{"formula": "ordered Zr0.5Ti1.5CS", "sg": "No. 156", "case": "(11-20) surface plane, film thickness 6.5 Å", "xc": "DFT-PBEsol", "E_surf [J/m2]": 2.46}
{"formula": "GaCu2PtSc4", "sg": "No. 166", "case": "(10-10) surface plane, film thickness 4.0 Å", "xc": "hybrid DFT (HSE06)", "remark": "doubtful: it includes the strain energy of another functional's geometry", "E_surf [J/m2]": 1.54}